Simulation summary

scalar-relativistic PBE0 run on single gas-phase pair of neutral Be and Ne atoms, lowest electronic state found, head-on collision, by centre-of-mass energy (remark: not checked against measurements) finished: closest-approach distance at 1000 eV = 0.1995 Å, closest-approach distance at 3000 eV = 0.1052 Å
GGA-PBEsol run on CsCl-type NiAl(110)–O–CsCl-type NiAl(110) junction with 15.5 O atoms per nm², listed from the bottom up, close-packed rows parallel (remark: the same calculation in r2SCAN missed its lab check; an idealized interface; the parted faces rebuild; a lower structure may exist) finished: W_sep,min = 2.21 J/m2
ωB97M-V/SMD//B3LYP-D4 with no outer waters run on aqueous species Ni(C2H2N3)(H2O)5⁺, octahedral, triplet, ligand bound by 1 ring N; ligand, in any protonation state: 1,2,3-triazole finished: highest occupied MO energy = -9.346 eV, LUMO energy (may be a diffuse state) = 0.532 eV, implicit solvation energy = -309.9 kJ/mol, dipole moment (origin at the center of mass) = 8.10 D
GGA-PBEsol run on rutile-type TiO2 with 1 Al on the Ti sublattice and 1 F on the O sublattice per 8-formula-unit cell, lowest arrangement found, (110) film at +2% biaxial strain, space group P1, the ideal rutile cell's axes a ≤ b, single domain at 0 K and fixed strain (remark: the same calculation in r2SCAN+rVV10 missed its lab check; the cell is polar, so this may be a frozen ferroelectric's response; undoped rutile TiO2 comes out much too soft) finished: out-of-plane dielectric constant between fields of ±1 MV/cm = 84.2, induced polarization along the film normal at E = 1 MV/cm (stiffer bias polarity) = 5.68 μC cm⁻², energy stored per unit volume at a through-thickness field of 1 MV/cm of the stiffer polarity = 2.71 J/cm³
transition-state theory on rev-vdW-DF2//r2SCAN+rVV10 run on β-Si3N4(0001) bearing 6.0 NH2 groups and 6.0 NH groups per nm², reaction Hf-N-H* + SiH2I2 → Hf-N-SiH2I* + HI (next cycle's ligand exchange; following N-H* + HfCl4 → N-HfCl3* + HCl and then N-HfCl3* + NH3 → N-HfCl2(NH2)* + HCl and then N-HfCl2(NH2)* + NH3 → N-HfCl(NH2)2* + HCl and then N-HfCl(NH2)2* + NH3 → N-Hf(NH2)3* + HCl; the grafted Hf is bonded to one N and two NH2 of the surface), 1.50 nm² cell (remark: r2SCAN+rVV10 missed its lab check on barriers; a higher saddle may lie on the way) finished: log10 of the number of barrier crossings per second per free site from the gas at 1 Torr, 400 °C = 1.8, log10 of the rate coefficient in s⁻¹ for crossing the barrier out of the adsorbed state at 100 °C = -6.9, log10 of the rate coefficient in s⁻¹ for crossing the barrier out of the adsorbed state at 200 °C = -2.7, log10 of the rate coefficient in s⁻¹ for crossing the barrier out of the adsorbed state at 300 °C = 0.0, log10 of the rate coefficient in s⁻¹ for crossing the barrier out of the adsorbed state at 400 °C = 1.9
HSE06 ΔSCF run on GeO2/Ge(110) stack, O atom (bonded to 2 Ge at 1.75 Å with an angle of 120°; 5.1 Å into the amorphous GeO2 from the interface) in a stack (remark: atoms' shifts narrowly missed their lab check; one small model of the interface) finished: O 1s chemical shift from the average binding energy in the bulk-like region of the amorphous GeO2 = -0.09 eV
LAK run on N on O's site in a stack of amorphous Ta2O5 between TiN(001) electrodes, 2.1 Å from the electrode's outer plane at interface 1, at a site bonded to 2 Ta + 1 Ti, 8.6×10¹³ per cm² (remark: one site in one model; not checked against measurements) finished: E_form (E_F = electrode Fermi level, μ referenced to molecular N2 and O2) = 2.58 eV
ωB97M-V/C-PCM//B3LYP-D4 run on attack of H3PO4(aq) that breaks the Si–N bond of Si(NHSiH3)F2-NHSiH3 (a cluster representing silicon nitride), 3 further explicit waters, etchant at 1 mol/L, associative path (remark: this method missed its lab check; the change with temperature is unreliable; ωB97M-V's Si-N barriers are far below those from measured etch rates) finished: log10 of the Eyring rate constant per bond (s⁻¹) at 80 °C and 1 M etchant = 4.4, log10 of the Eyring rate constant per bond (s⁻¹) at 160 °C and 1 M etchant = 3.9
RPBE//rev-vdW-DF2 run on *PH2 → *PH + *H on the Al/Rh-terminated RhAl(110) facet (remark: not checked against measurements) finished: ΔE_rxn (species adsorbed separately) = 0.10 eV
ωB97X-D3(BJ) run on homogeneous gas reaction SiBr4 + H → SiBr3 + HBr (abstraction by H) finished: entropy of the doublet transition state relative to the separated reactants at 298 K and 1 bar = -75.2 J/(mol K), ZPE(TS) − ΣZPE(isolated reactants) for the doublet path = 2.8 kJ/mol
CCSD(T)//ωB97X-D3(BJ) run on gas-phase ion-pair formation e⁻ + AlCl(NHtBu) → Al(NHtBu)⁺ + Cl⁻ + e⁻ (remark: not checked against measurements) finished: E_th (thermochemical, 0 K) = 7.67 eV
transition-state theory on r2SCAN+rVV10 run on amorphous TiO2 with 4.1 OH per nm², reaction C3H9OSi* + H2 → C3H10OSi + H* at a full inhibitor layer of (dimethylamino)trimethylsilane (bound by SiMe3(NMe2) + H* → SiC3H9* + C2H7N; 3.4 per nm²), 1.46 nm² cell, gas at 10 Pa (remark: this method missed its lab check on layers' densities and losses; one patch of a glass that a learned potential made) finished: decadic logarithm of the reaction probability per incident molecule at 250 °C = -19.0